NaAg3HfTe4 (sodium silver hafnium telluride) in P-43m, No. 215, +2.4% uniaxial strain along [001]
functional: SevenNet-0 (machine-learned potential)
energy relative to the unstrained structure: 0.925 meV per atom
uniaxial normal stress (compression negative): 0.377 GPa